First-principles data

formula  symmetry  case  theory  remark  result  observed
In2S3 (indium sulphide)  P21/m  (100) facet, 12.4 Å thin film  WC  -  calculated minimum direct band gap 1.268 eV  bulk In2S3 (β, I41/amd): smallest direct gap = 2.03 eV (300 K, optical)
YF3 (yttrium trifluoride)  P-3c1  (0001) facet, 10.4 Å thin film  SCAN+rVV10  doubtful: it includes the strain energy of another functional's geometry  surface energy σ 0.80 J/m^2  -
Na2Li2NpO5  Cm  (010) surface, 4.5 Å film  HSE  -  electron affinity χ 1.74 eV  -
TaNbPd  P4/nmm  (100) surface, 4.9 Å film  HSE  -  workfunction 3.87 eV  -
2H-MoSe2  P63/mmc  Sn substituting for Mo, 1 in 8  MACE-MPA-0+D3(BJ) (machine-learned potential)  -  substitution energy E_sub 3.49 eV  -
A15 trimolybdenum silicide  Pm-3n  W at the Mo position, 1 out of 24  GGA-PBEsol  -  density of electronic states g(E) within roughly 0.4 eV on either side of the Fermi level 0.481 states/eV per atom  -
Cd2ZnSeTe2  I-4m2  (100) facet, 4.4 Å thin film  GGA-PBEsol  -  surface energy σ 0.26 J/m^2  -
chalcopyrite magnesium silicon phosphide  I-42d  Rh at the Mg position, 1 out of 16  r²SCAN  -  substitution energy E_sub 1.92 eV  -
W4Ir4MnCo7  Cm  far pair  HSE  -  density of electronic states g(E) within roughly 0.4 eV on either side of the Fermi level 0.337 states/eV per atom; spin polarization near the Fermi level 32.93 %; net spin magnetisation per cell 24.52 μ_B; largest local spin magnetic moment μ_spin 3.686 μ_B  -
YTlSeTe  P-6m2  (11-20) facet, 10.5 Å thin film  r²SCAN+rVV10  -  calculated electronic band gap 1.56 eV  -
La2PdZn4Ga3  P-4m2  neutral Ga on the La site, cell size N_atoms = 30  r²SCAN+SOC  -  density of electronic states g(E) within roughly 0.4 eV on either side of the Fermi level 0.418 states/eV per atom  -
YIrSn  Pnma  (001) facet, 15.9 Å thin film  LDA  doubtful: it includes the strain energy of another functional's geometry  surface energy σ 1.72 J/m^2  -
HfZrC  P3m1  -  r²SCAN  -  density of electronic states g(E) within roughly 0.4 eV on either side of the Fermi level 0.681 states/eV per atom  -
PbS  P63/mmc  (11-20) surface, 6.1 Å film  PET-MAD-S 1.6 (machine-learned potential)  -  surface energy σ 0.59 J/m^2  -
SiTe2 (silicon ditelluride)  P21/c  isolated sheet, 2-layer  HSE06+D3  -  VBM depth below vacuum 5.59 eV  -
Cs4CuAgAs2  C2/m  -  HSE  -  enthalpy of formation -0.40 eV atom⁻¹  -
Ca3TaNb3N8  R-3m  neutral Ta-on-Nb antisite, 30-atom cell  HSE  -  density of electronic states g(E) within roughly 0.4 eV on either side of the Fermi level 0.198 states/eV per atom  -
Y2CBr2  R-3m  As at the C position, 1 out of 7  mTASK  -  calculated widest gap in the density of states around E_F 1.716 eV; calculated occupied-unoccupied gap 0.000 eV  -
Ba2Pd6AlAs  R-3m  In at the Al position, 1 out of 4  vdW-DF2  doubtful: it includes the strain energy of another functional's geometry  substitution energy E_sub 1.26 eV  -
LaPdPb  P-62m  (10-10) surface, 6.7 Å film  r²SCAN  -  surface energy σ 1.05 J/m^2  -
CsLiPbSe2  -  (001)-cut slab, approximately 10 Å thick, indexed in the unit cell of the ordered structure  HSE  -  calculated minimum direct band gap 2.296 eV  -
HfZrTiTe6  Cm  isolated sheet, 2-layer  LDA  -  density of electronic states g(E) within roughly 0.2 eV on either side of the Fermi level 0.342 states/eV per atom  -
CdHgSeTe  Cm  -  GGA-PBEsol  -  atomic volume 31.5 A^3/atom  -
CrRh  P4/mmm  -  HSE03  -  density of electronic states g(E) within roughly 0.4 eV on either side of the Fermi level 0.613 states/eV per atom  -
zincblende cadmium selenide  -  (110) facet, 4.3 Å thin film  r²SCAN+rVV10  -  electron affinity χ 3.75 eV  CdSe (wurtzite, P63mc): electron affinity = 4.95 eV (300 K)
Ta11W  Cmmm  (010) facet, 13.9 Å thin film  HSE  -  workfunction 4.90 eV  -
Sc4Ir2Rh  R-3m  -  PBEsol+DMFT  -  largest long-lived d-shell local moment in the paramagnetic state 0.030 μ_B; max. instantaneous d moment 1.164 μ_B; quasiparticle mass renormalisation 1.004  -
CoNi3Al2  P4mm  neutral Co vacancy, 24-atom cell  GGA-PBEsol  doubtful  net spin magnetisation per cell 2.663 μ_B  -
PdCu3  P63/mmc  -  r²SCAN  -  density of electronic states g(E) within roughly 0.2 eV on either side of the Fermi level 0.329 states/eV per atom  -
RbZnAuTe2  Cmme  -  HSE  -  density 5.817 g cm⁻³; average distance from each atom to its closest neighbor 2.882 angstrom; cell parameter a 6.595 angstrom; b-axis length 14.56 angstrom; c-axis lattice parameter 7.168 angstrom; mean interatomic distance between zinc and its 4 nearest neighbouring atoms 2.699 angstrom  -
L12 PtNi3  -  Cu at the Pt position, 1 out of 8  HSE  doubtful: it includes the strain energy of another functional's geometry  substitution energy E_sub -1.69 eV  -
1T-vanadium disulfide  P-3m1  -  LDA  -  density of electronic states g(E) within roughly 0.4 eV on either side of the Fermi level 0.668 states/eV per atom; spin polarization near the Fermi level 6.17 %; largest local spin magnetic moment μ_spin 0.462 μ_B  -